Compound, Symmetry, Case, Theory, Remark, Formation energy [eV]
CuIn4Pd, "I422, tetragonal", "neutral V_Cu defect, 24-atom cell, chemical potentials of the pure elements", r²SCAN, -, 0.5
Al4AsGa3P6, "R3m, rhombohedral", "neutral V_Ga defect (next to 3 As and 1 P), 56-atom cell, chemical potentials of the pure elements", r²SCAN, doubtful, 3.7
Hf2MgPd9, "P4/mmm, tetragonal", "neutral V_Pd defect (site 4 of 4), 24-atom cell, chemical potentials of the pure elements", PET-OMAD-S (machine-learned potential), -, 1.8
Al3Cu4, "R-3, rhombohedral", "neutral H_i defect, aluminum-rich, 28 atoms/cell", r²SCAN, -, 1.3
HfCoAl5, P4/mmm, "neutral Co vacancy, 28-atom cell, from the pure elements", TM, doubtful: it includes the strain energy of another functional's geometry, 2.2
PdCuSn, I4/mmm, "neutral Sn-on-Pd antisite, 30-atom cell, from the pure elements", HSE, doubtful: it includes the strain energy of another functional's geometry, 1.5
In5Sr, "F-43m, cubic", "neutral Sr_In defect (6-fold site), indium-rich, 24 atoms/cell", GGA-PBEsol, doubtful, 0.9
Ga2TaSbO8, Cmmm, "neutral Ga vacancy, 24-atom cell, from the pure elements", DFT-LDA, doubtful: it includes the strain energy of another functional's geometry, 11.1
AgAu3, "Cmmm, orthorhombic", "neutral Ag_i defect, gold-rich, 32 atoms/cell", WC, doubtful: it includes the strain energy of another functional's geometry, 3.8
Ge8SiSn7, "P1, triclinic", "neutral V_Ge defect (site 2 of 8), 32-atom cell, chemical potentials of the pure elements", r²SCAN, doubtful, 1.1
Al2As5B2In, "P1, triclinic", "neutral B_Al defect (site 1 of 2), 30-atom cell, chemical potentials of the pure elements", HSE, doubtful: it includes the strain energy of another functional's geometry, 1.8
CaRh3Ga2, P6/mmm, "neutral Ga vacancy, 36-atom cell, from the pure elements", DFT-LDA, doubtful: it includes the strain energy of another functional's geometry, 3.5
NPtSbSr2, "P4/mmm, tetragonal", "neutral V_Sb defect, 30-atom cell, chemical potentials of the pure elements", r2SCAN+SOC, doubtful: it includes the strain energy of another functional's geometry, 1.5
AgAlCu2, "P4mm, tetragonal", "neutral Ag_Cu defect (8-fold site), 32-atom cell, chemical potentials of the pure elements", GGA-PBEsol, -, 0.4
BiHfTi, "Pnma, orthorhombic", "neutral Bi_Hf defect, 24-atom cell, chemical potentials of the pure elements", r²SCAN, -, 2.3
AgSb3, "R-3m, rhombohedral", "neutral V_Ag defect, antimony-rich, 52 atoms/cell", PET-OMat-S (machine-learned potential), -, 0.6
BiCl6Cu2K, "R-3, rhombohedral", "neutral V_K defect, 40-atom cell, chemical potentials of the pure elements", SevenNet-l3i5 (machine-learned potential), -, 3.1
Ca6FeN5, P63/mcm, "neutral Cu interstitial, 24-atom cell, from the pure elements", PET-OMat-S (machine-learned potential), -, 1.1
Ba4IrSr5, "I4/mmm, tetragonal", "neutral Ir_i defect, 30-atom cell, chemical potentials of the pure elements", PET-MAD-S 1.6 (machine-learned potential), -, -0.6
HfNiZn11, P-1, "neutral Zn vacancy (next to 2 Ni and 8 Zn), 26-atom cell, from the pure elements", vdW-DF2, doubtful: it includes the strain energy of another functional's geometry, -0.6
Al4CoPt2, "R-3m, rhombohedral", "neutral Al_Pt defect, 28-atom cell, chemical potentials of the pure elements", r2SCAN+rVV10, -, 3.6
As2InPd7Sb2, "C2/m, monoclinic", "neutral As_Pd defect (12-fold site), 48-atom cell, chemical potentials of the pure elements", r²SCAN, -, 1.6
AlNi6Te2, "Cm, monoclinic", "neutral V_Te defect (8-fold site), 36-atom cell, chemical potentials of the pure elements", MACE-MPA-0 (machine-learned potential), -, 2.2
HfMgPt2Sb2, "Fdd2, orthorhombic", "neutral Mg_Pt defect, 24-atom cell, chemical potentials of the pure elements", r2SCAN+rVV10, -, 4.6